DFT results

According to DFT-r2SCAN, monoclinic Ag₄Ge₂S₄TeSe in Cm (+2% equibiaxial strain in (001), other strain components zero) has an effective mass of electrons of 0.13 m0.

At the optB88-vdW level, tetragonal La₂RhIn₈ in P4/mmm (strained +0.75% in shear between [001] and [110]) shows a density of states within about 0.4 eV of the Fermi energy of 0.436 states/eV per atom.

According to DFT-PBEsol, monoclinic MgSn₅Se₆ in C2/m (strained +1.8% in shear between [100] and [010]) has a strain energy Es of 0.788 meV per atom and a tangential stress of 0.549 GPa.

According to DFT-r2SCAN, trigonal TiMoTaO₆ in P3̄1c has a V/N of 11.3 Å³ per atom.

At the DFT-r2SCAN level, orthorhombic Hf₂Pt₃Cu₃ in Pmmm (external pressure of 6 GPa) shows a V/N of 14.8 Å³ per atom.

At the MS-PBEl level, cubic MnIr₂Sn in Fm3̄m shows a V/N of 15.4 Å³ per atom.

At the DFT-PBEsol level, rhombohedral MnAgCu₂ in R3̄m (external pressure of 10 GPa) shows a computed band gap of 0.00 eV.

At the rMS-RPBEl level, tetragonal PtPd₃Fe₄ in I4/mmm (collinear AFM, moments changing sign from one (110) plane to the next) shows a computed band gap of 0.00 eV.